First-principles data

compound  space group  case  functional  remark  result
alpha-quartz silicon dioxide  -  B at the Si position paired with As at the Si position, charge +1, spin 1/2, about C1 symmetry, nucleus: Si with 4 O at 1.60 to 1.65 Å, 3.32 Å from the atom with the most spin  PBEsol on HSE06 geometries  HSE06, which gave the structure, may spread the hole too far  net spin on the atom (in its Voronoi cell) 0.000 electrons
tetragonal SrTiO3(001) exposing a bare SrO surface plane  -  etch step PF3(g) → F (on 3 Sr and 1 Ti) + PF2 (on 1 O and 2 Sr) (PF3 breaking its P-F bond), 1.21 nm² supercell  RPBE//r2SCAN+rVV10  not checked against measurements; the path starts from an adduct; the saddle covers only a later part of the step; the saddle covers only part of the step; the saddle may be that of another motion  reverse barrier 0.18 eV
Si(100)-(2×1), with one H on each dimer atom  -  F atom (bonded to Si of the surface; one of 3 alike) of reacted ClF3 (split into Cl (on Si) and 3 × F (on Si)), coverage 0.85 per nm²  r2SCAN ΔSCF on r2SCAN+rVV10 geometries  other products may be lower  core-level F 1s binding energy (from the vacuum level of the adsorbate-free surface, calibrated to one measured line) 690.72 eV
clean TiN(100)  -  reaction [C6H18NSi2]* + Ru(EtCp)2 → EtCp* + [C6H18NSi2]Ru(EtCp)* (Ru(EtCp)2 = bis(ethylcyclopentadienyl)ruthenium) at a full inhibitor layer of hexamethyldisilazane (bound by SiMe3(NHSiMe3) → Si2C6H18N* + ½ H2; 1.7 per nm²), less one molecule per cell,, surface cell area 1.78 nm²  r2SCAN+rVV10  not checked against measurements; from a constrained structure, not a true saddle; its electronic state is in doubt  transition-state energy (relative to the separated reactants) 2.40 eV; activation barrier (from the adsorbed state) 3.73 eV
otherwise H-terminated Si(001)-(2×1)  -  reaction SiHCl3(g) → SiHCl2* + Cl* (dissociative adsorption; SiHCl2 goes to the Ge atom and Cl to the Si atom) at the two atoms of one dimer (bare Si and bare Ge), 2.36 nm² supercell  rev-vdW-DF2//r2SCAN+rVV10  not checked against measurements  adsorption energy before reaction (negative if bound) -0.39 eV; reaction energy (from the separated reactants to the product) -1.97 eV
amorphous In-Ga-Zn oxide (In:Ga:Zn = 1:1:4)  -  O atom (bonded to 1 In, 1 Ga and 1 Zn; 2.90 Å from the defect) at an O vacancy holding one H (charge +1; as H on metal; the missing O was bonded to 1 In and 2 Zn; nearest metals Zn at 1.8 Å, In at 2.0 Å, Zn at 3.0 Å, Zn at 3.1 Å and Ga at 3.1 Å)  HSE06 on r2SCAN geometries  such values missed their lab check; a learned potential made the glass  quadrupole coupling C_Q of ¹⁷O 5.16 MHz
oxygen vacancy near the a-SiO2/β-Ga2O3(-201) interface  -  1.0 Å into the β-Ga2O3 from interface 1, total charge +1, reaction: H in the O vacancy → the vacancy + H on a nearby anion  hybrid DFT (HSE06)  one path at one site in one model; not checked against measurements  forward barrier 1.71 eV; reverse barrier 2.52 eV; reaction energy (final less initial state) -0.81 eV
Cu in place of one Ti atom 1.3 Å below the Al-terminated γ-TiAl(110) surface  -  indices of the four-atom cell  BEEF-vdW on rescaled rev-vdW-DF2 geometries  the same calculation in rev-vdW-DF2 missed its lab check on pure metals  substitution energy (Cu taken from solid Cu, Ti returned to solid Ti) 0.56 eV; segregation energy (from the like site 4.2 Å deep, negative if this site is favored) 0.01 eV
*WOF4 + *SiCl3 → *WOF3 + *SiCl3F on Si-terminated tetragonal-phase WSi2(112)  -  -  rev-vdW-DF2  this method missed its lab check; further bonds break past the saddle  activation barrier from the separately adsorbed reactants 0.81 eV
nickel–molybdenum neutral-atom pair in isolation  -  lowest unrestricted SCF solution located  scalar-relativistic ωB97M-V  unlike r2SCAN's  net number of unpaired spins (2.2 Å apart) 6
InGaZnO4 with an amorphous structure  -  O atom (bonded to 2 In and 1 Zn; 2.97 Å from the defect) at interstitial H (charge +1; as a hydroxyl; nearest metals Zn at 2.3 Å, In at 2.5 Å, In at 2.6 Å, Ga at 2.8 Å and Zn at 3.0 Å)  LAK on r2SCAN geometries  such values missed their lab check; a learned potential made the glass  quadrupole coupling C_Q of ¹⁷O 5.20 MHz
the reaction H2O2* → 2 OH* on Mo(110)  -  -  rev-vdW-DF2  this method missed its lab check; no saddle, as the path falls straight to the products; a reactant or product has no intact minimum  energy of the proposed path's top relative to the gas-phase reactant -1.93 eV
gaseous SiF3(dmp)  -  name: (3-dimethylaminopropyl)trifluorosilane  binary-encounter-Bethe (BEB) theory on Hartree-Fock orbitals with an ωB97M-V threshold  not checked against measurements  electron-impact ionization rate coefficient (Maxwellian electrons, kT = 2 eV) 1.8e-16 m³/s; electron-impact ionization rate coefficient (Maxwellian electrons, kT = 3 eV) 1.8e-15 m³/s; electron-impact ionization rate coefficient (Maxwellian electrons, kT = 5 eV) 1.5e-14 m³/s; electron-impact ionization rate coefficient (Maxwellian electrons, kT = 10 eV) 9.9e-14 m³/s
gas-phase reaction SiHMe(OEt)2 → SiMe(OEt) + EtOH  -  -  ωB97M-V//PBE0-D3(BJ)  not checked against measurements  reaction enthalpy at 298 K 283.0 kJ/mol; Gibbs energy of reaction at 298 K and 1 bar 228 kJ/mol; Gibbs energy of reaction at 500 K and 1 bar 189 kJ/mol; Gibbs energy of reaction at 700 K and 1 bar 151 kJ/mol
diamond (carbon)  -  substitutional N impurity, charge -1, atom: C with 3 C at 1.45 to 1.46 Å, 2.2 Å from the defect  r2SCAN ΔSCF  such values missed their lab check  core-level C 1s binding-energy shift (relative to the perfect crystal) -4.91 eV; initial-state part of the C 1s shift (relative to the perfect crystal) -4.47 eV; final-state (screening) part of the C 1s shift (relative to the perfect crystal) -0.44 eV
gaseous Co(CO)(NO)(SMe2)  -  name: carbonyl(dimethyl sulfide)(nitrosyl)cobalt  ωB97M-V without VV10//ωB97X-D3(BJ)  not checked against measurements; spin-contaminated  mean static electronic polarizability 16.5 Å³
In-Ga-Zn oxide (amorphous, 2:1:1 metal atomic ratio)  -  In atom (with a share of the trapped electrons; neighbours O at 2.09, 2.12, 2.19 and 2.53 Å; nearest metal In at 2.93 Å; 4.32 Å from the defect) at interstitial H (charge -1; as a hydroxyl; nearest metals Ga at 2.5 Å, Ga at 2.6 Å, In at 2.7 Å, In at 2.7 Å and In at 2.8 Å)  HSE06 on r2SCAN geometries  such values missed their lab check, which had only other elements; a learned potential made the glass; metals trap two of the electrons, and in HSE06 such forms are almost never as stable as charge +1; includes a lasting rearrangement of the glass  quadrupole coupling C_Q of ¹¹⁵In -254 MHz; field-gradient asymmetry η 0.56
SiC  P63mc  Ti on Si's site at the stacking fault (4,1) on (0001), 4H polytype, Zhdanov numbers counted towards the Si face, charge 0  r2SCAN (VASP)  -  relaxation volume (far from the fault) 5.4 Å³
cubic tin monophosphide  -  -  DFT (r2SCAN)  not checked against measurements  electron-phonon coupling constant λ 0.561; transport electron-phonon coupling constant λ_tr 0.650; logarithmic average phonon energy ω_log 19.5 meV
substitutional N at the O site in a-InGaZnO with In:Ga:Zn = 3:2:1  -  O site, d(O–Ga) = 1.98, 2.11 Å and d(O–In) = 2.12, 2.19 Å in the pristine structure  HISS  a learned potential made the glass; not checked against measurements, and a related check on crystals missed; one site in one model  transition level below conduction band (+1/-1) 1.51 eV; transition level above valence band (+1/-1) 1.80 eV
bare Ge(100) p(2x2) slab with tilted dimers  -  recoil ejection of Ge from the surface, kick along the outward normal to the Ge atom, which has 4 Ge-Ge bonds to the surface and lies 1.62 Å below the highest atom, 1.28 nm² cell at 0 K, one trajectory after a recoil of 9.06 eV  r2SCAN molecular dynamics  -  gain in potential energy (at 10.46 fs) 0.85 eV; gain in potential energy (at 22.62 fs) 2.28 eV; gain in potential energy (at 36.17 fs) 2.65 eV; gain in potential energy (at 50.72 fs) 3.11 eV; gain in potential energy (at 66.25 fs) 3.89 eV; gain in potential energy (at 83.35 fs) 4.75 eV
tetragonal (P42/nmc) HfO2 with Y on 18.8% of the cation sites and compensating vacancies on 4.69% of the O sites  -  stress-free, one quasi-random Hf26Y6O61 cell  r2SCAN+rVV10  not checked against measurements; the tetragonal cell is distorted, and is tetragonal only on average; nearer to cubic than to tetragonal  Hill bulk modulus 207 GPa; Hill shear modulus 83 GPa
Si40C44H60 model of a-SiC:H at 42 at% H  -  reaction Si-CH3 + HCl → Si-Cl + CH4 of one molecule with one Si-CH3 bond, at one 1.89 Å bond picked as typical, with the attacked Si bonded to 3 C and 1 Si, and the leaving C to 3 H and 1 Si at angles of 107°, 107° and 119° to the bond  r2SCAN on r2SCAN+rVV10 geometries  the same calculation in r2SCAN+rVV10 missed its lab check on reaction energies; the glass is a bond-switching model  reaction energy (from the free gas and the empty glass, with the by-product removed to the gas, negative if favourable) -1.30 eV
Ga2O3 with an amorphous structure  -  Ga atom (bonded to 5 O; to 4 O without the defect; 3.97 Å from the defect) at an O vacancy holding one H (charge -1; as H on metal; the missing O was bonded to 3 Ga; nearest metals Ga at 1.1 Å, Ga at 1.6 Å, Ga at 2.5 Å, Ga at 3.1 Å and Ga at 3.4 Å)  LAK on r2SCAN geometries  such values missed their lab check; a learned potential made the glass; metals trap two of the electrons, and in HSE06 such forms are almost never as stable as charge +1  quadrupole coupling C_Q of ⁷¹Ga 17.8 MHz